Simulation summary

Mn3Se5Si (C222, No. 21) was studied in r²SCAN+rVV10, where its largest local moment equals 4.25 μ_B, its net magnetization equals 0.00 T and its energy advantage of parallel spin alignment over the best alternative arrangement equals -116 meV per magnetic atom.